Computed values

ordered CdSe0.5Te0.5 (space group P3m1), Zn-on-Cd substitution (next to 1 Se and 3 Te), substituted fraction x = 1/16 by HSE06 (remark: doubtful: it includes the strain energy of another functional's geometry) => substitution energy -0.16 eV
iron oxide Fe2O3 (space group R-3c), P-on-O substitution, substituted fraction x = 1/24 by SOGGA (remark: doubtful: it includes the strain energy of another functional's geometry) => substitution energy 7.09 eV
ordered Si3.5Ge1.5C2 (space group P1), P-on-C substitution (site 1 of 4), substituted fraction x = 1/8 by BEEF-vdW (remark: doubtful: it includes the strain energy of another functional's geometry) => substitution energy 0.45 eV
barium magnesium lanthanum oxide BaMgLa2O5 (space group Immm), K-on-Ba substitution, substituted fraction x = 1/5 by PET-OMAD-S (machine-learned potential) => substitution energy 2.55 eV
ordered CuIn0.5Al0.5S1.5Se0.5 (space group P1), Mn-on-Cu substitution (site 1 of 2), substituted fraction x = 1/8 by PBEsol => substitution energy 0.99 eV
intermetallic Sr4Cu3Ga (space group Pmm2), Pt-on-Cu substitution (site 2 of 3), substituted fraction x = 1/12 by HSE06 (remark: doubtful: it includes the strain energy of another functional's geometry) => substitution energy -1.99 eV
tantalum silicide Ta2Si (space group Pnma), Ru-on-Ta substitution (10-fold site), substituted fraction x = 1/16 by r2SCAN+rVV10 => substitution energy 0.60 eV
hafnium germanide Hf3Ge2 (space group P4/mbm), Na-on-Hf substitution (4-fold site), substituted fraction x = 1/18 by rMS-RPBEl (remark: doubtful: it includes the strain energy of another functional's geometry) => substitution energy 2.45 eV
uranium rhenium boride UReB4 (space group Cmmm), Nb-on-U substitution, substituted fraction x = 1/4 by r2SCAN+SOC (remark: doubtful: it includes the strain energy of another functional's geometry) => substitution energy 1.76 eV
TaW3Se6Te2 (space group P-6m2), Nb substituting for W (next to 3 Se and 3 Te), 1 in 9 by PET-OMat-S (machine-learned potential) (remark: doubtful: it includes the strain energy of another functional's geometry) => substitution energy -1.14 eV
BaYAgS2Se (space group Cmcm), Sb-on-Se substitution, substituted fraction x = 1/6 by r²SCAN => substitution energy 3.09 eV
D03 Fe3Ga (space group Fm-3m), In substituting for Fe (next to 4 Fe and 4 Ga), 1 in 24 by r2SCAN+rVV10 => substitution energy 1.10 eV
intermetallic In3SnBi (space group P-1), Sb-on-Sn substitution, substituted fraction x = 1/6 by PBEsol => substitution energy 0.07 eV
intermetallic Co2Al5 (space group P63/mmc), Sn-on-Co substitution (12-fold site), substituted fraction x = 1/8 by r²SCAN => substitution energy 4.18 eV
antiperovskite Ca3SnO, Se-on-O substitution, substituted fraction x = 1/7 by SevenNet-l3i5 (machine-learned potential) => substitution energy 3.36 eV
intermetallic SrAu2In (space group R-3m), Pb-on-In substitution, substituted fraction x = 1/8 by WC (remark: doubtful: it includes the strain energy of another functional's geometry) => substitution energy 0.53 eV
rock-salt TaC, As-on-Ta substitution, substituted fraction x = 1/27 by HSE06 => substitution energy 5.23 eV
ordered Cd0.5Hg0.5Te (space group I-42d), Au-on-Cd substitution, substituted fraction x = 1/8 by PBEsol => substitution energy 1.10 eV
WTi2SiC4 (space group P3m1), Cr-on-W substitution, substituted fraction x = 1/4 by MACE-MPA-0 (machine-learned potential) => substitution energy -0.12 eV
Zr5Te6 (space group P-3m1), Na substituting for Zr (site 1 of 4), 1 in 15 by MS1 (remark: doubtful: it includes the strain energy of another functional's geometry) => substitution energy 1.51 eV
1T-TiSe2, Ge-on-Ti substitution, substituted fraction x = 1/9 by r²SCAN (remark: doubtful: it includes the strain energy of another functional's geometry) => substitution energy 3.86 eV
USbTe (space group P4/nmm), Br-on-Te substitution, substituted fraction x = 1/8 by PET-OMat-S (machine-learned potential) => substitution energy -0.05 eV
titanium indium carbide Ti4In2C (space group I41/amd), Zr-on-Ti substitution (13-fold site), substituted fraction x = 1/16 by MACE-MPA-0 (machine-learned potential) => substitution energy -0.20 eV
ZrAu2 (space group I4/mmm), Pd substituting for Au, 1 in 18 by PBEsol => substitution energy -0.57 eV
rhombohedral BiFeO3, Cr-on-Bi substitution, substituted fraction x = 1/8 by mBEEF (remark: doubtful: it includes the strain energy of another functional's geometry) => substitution energy -1.49 eV
chalcopyrite ZnGeAs2, Ta-on-Zn substitution, substituted fraction x = 1/8 by WC (remark: doubtful: it includes the strain energy of another functional's geometry) => substitution energy 2.35 eV
ferroelectric LiNbO3 (space group R3c), Zn-on-Nb substitution, substituted fraction x = 1/8 by r²SCAN => substitution energy 10.98 eV
Sr3SiO5 (space group P4/ncc), Ca-on-Sr substitution (6-fold site), substituted fraction x = 1/12 by SevenNet-0 (machine-learned potential) => substitution energy -0.14 eV
K2Te3 (space group Pnma), Ra substituting for K, 1 in 16 by PBEsol => substitution energy -1.12 eV
intermetallic Ca2YPt9 (space group C2/m), Sc-on-Ca substitution, substituted fraction x = 1/6 by r2SCAN+D3(BJ) (remark: doubtful: it includes the strain energy of another functional's geometry) => substitution energy -0.05 eV
intermetallic Nb6Al7 (space group R-3m), Co-on-Al substitution (6-fold site), substituted fraction x = 1/28 by BEEF-vdW (remark: doubtful: it includes the strain energy of another functional's geometry) => substitution energy -0.85 eV
orpiment (As2S3), Sb-on-S substitution (site 1 of 3), substituted fraction x = 1/24 by LDA (remark: doubtful: it includes the strain energy of another functional's geometry) => substitution energy 1.43 eV